{"formula": "N_O in low-density a-InGaZnO4 (4.75 g/cm³)", "case": "O site with initial bond lengths O–Ga = 1.84 and 2.02 Å, O–In = 2.25 Å, O–Zn = 2.35 Å", "xc": "HSE06 hybrid DFT", "remark": "a learned potential made the glass; not checked against measurements, and a related check on crystals missed; one site in one model", "transition level (−1/+1) above Ev [eV]": 1.65}
{"formula": "rhombohedral yttrium oxide fluoride", "sg": "R-3m, rhombohedral", "case": "W on the Y site", "xc": "G0W0@r2SCAN + r2SCAN relaxation energies", "remark": "spin-orbit coupling matters here, and is left out; less sure for a partly filled d or f shell; the host's gap may be too narrow; not converged with the cell's size; not checked against measurements", "triple donor level (+2/+3) above Ev [eV]": 3.00}
{"formula": "single Te vacancy in a freestanding 2H-WTe2 monolayer", "xc": "dielectric-dependent range-separated hybrid r2SCAN", "remark": "such values missed their lab check", "transition level (0/+2) above Ev [eV]": -0.24, "transition level (0/+2) below Ec [eV]": 2.14, "(+2/0) charge transition level relative to the vacuum level [eV]": -5.44, "acceptor level (−1/0) above Ev [eV]": 1.52, "acceptor level (−1/0) below Ec [eV]": 0.38, "(0/-1) charge transition level relative to the vacuum level [eV]": -3.68}
{"formula": "wurtzite GaN", "sg": "P63mc", "case": "Mo on Ga's site", "xc": "HSE06 hybrid DFT", "remark": "less sure for a partly filled d or f shell; the host's gap may be too narrow", "triple donor level (+2/+3) above Ev [eV]": 0.86, "triple donor level (+2/+3) below Ec [eV]": 2.36, "double donor level (+1/+2) above Ev [eV]": 1.26, "double donor level (+1/+2) below Ec [eV]": 1.95}
{"formula": "beta-trisilicon tetranitride", "sg": "P6_3/m, hexagonal", "case": "Zr on the Si site", "xc": "HSE06 hybrid DFT", "remark": "less sure for a partly filled d or f shell; the host's gap may be too narrow", "acceptor level (−1/0) above Ev [eV]": 4.48, "acceptor level (−1/0) below Ec [eV]": 1.29, "double acceptor level (−2/−1) above Ev [eV]": 5.10, "double acceptor level (−2/−1) below Ec [eV]": 0.67}
{"formula": "alpha-quartz germanium oxide", "sg": "P3_121, trigonal", "case": "Ti in an interstitial position", "xc": "HSE06 hybrid DFT", "remark": "a lower state may be missing; less sure for a partly filled d or f shell; the host's gap may be too narrow; this method missed its lab check", "transition level (+3/+4) above Ev [eV]": 1.37, "transition level (+3/+4) below Ec [eV]": 4.48, "triple donor level (+2/+3) above Ev [eV]": 2.05, "triple donor level (+2/+3) below Ec [eV]": 3.81, "double donor level (+1/+2) above Ev [eV]": 3.49, "double donor level (+1/+2) below Ec [eV]": 2.36}
{"formula": "substitutional Fe on the W site next to Se vacancy in freestanding 2H-WSe2 monolayer", "xc": "dielectric-dependent range-separated hybrid r2SCAN", "remark": "such values missed their lab check", "double acceptor level (−2/−1) above Ev [eV]": 2.41, "double acceptor level (−2/−1) below Ec [eV]": 0.17, "(-1/-2) charge transition level relative to the vacuum level [eV]": -3.36}
{"formula": "S-substitutional Co in freestanding ML 2H-WS2", "xc": "HSE06 hybrid DFT", "remark": "such values missed their lab check", "donor level (0/+1) above Ev [eV]": 0.74, "donor level (0/+1) below Ec [eV]": 1.62, "(+1/0) charge transition level relative to the vacuum level [eV]": -5.37, "acceptor level (−1/0) above Ev [eV]": 2.08, "acceptor level (−1/0) below Ec [eV]": 0.28, "(0/-1) charge transition level relative to the vacuum level [eV]": -4.03}
{"formula": "α-quartz SiO2", "sg": "P3221", "case": "interstitial Fe, net spin 3 μB at charge -1 and 2 μB at charge -2, in a metastable form at charge -2", "xc": "HSE06 hybrid DFT", "double acceptor level (−2/−1) above Ev [eV]": 7.15, "double acceptor level (−2/−1) below Ec [eV]": 0.67}
{"formula": "ordered Sc0.125Al0.875N", "sg": "Cm, monoclinic", "case": "As in an interstitial position, atomically ordered alloy", "xc": "G0W0@r2SCAN + r2SCAN relaxation energies", "remark": "a lower state may be missing; an unsure finite-size correction; the host's gap may be too narrow; not converged with the cell's size; not checked against measurements", "transition level (+3/+5) above Ev [eV]": 1.48}
{"formula": "zinc-blende Ge0.5Si0.5", "sg": "F-43m, cubic", "case": "Rh on the Ge site", "xc": "HSE06 hybrid DFT", "remark": "less sure for a partly filled d or f shell; not converged with the cell's size", "donor level (0/+1) above Ev [eV]": 0.32, "donor level (0/+1) below Ec [eV]": 0.78, "acceptor level (−1/0) above Ev [eV]": 0.70, "acceptor level (−1/0) below Ec [eV]": 0.40}
{"formula": "rutile SnO2", "sg": "P42/mnm", "case": "Nb on Sn's site", "xc": "HSE06 + a hydrogenic model with r2SCAN's band mass", "remark": "less sure for a partly filled d or f shell; the host's gap may be too narrow; this method missed its lab check", "donor level (0/+1) above Ev [eV]": 2.84, "donor level (0/+1) below Ec [eV]": 0.03}